Computed values

Q: What does hybrid DFT (HSE06) give for CuTlGeS₄ (space group I4̄) (cell parameters taken from CuInGeS₄)?
A: The computed electronic band gap is 1.6 eV.

Q: What does DFT-LDA give for Zr₃MoS₄Se₂Te₂ (space group P1)?
A: The computed electronic band gap is 0.0 eV.

Task: estimate the rMS-RPBEl result for In3IrAu2 (space group P4/mmm) (on the lattice of Mg3IrAu2).
Answer: computed electronic band gap 0.0 eV

Task: estimate the B3PW91 result for rock-salt barium telluride (under 0.5 GPa pressure).
Answer: computed electronic band gap 2.4 eV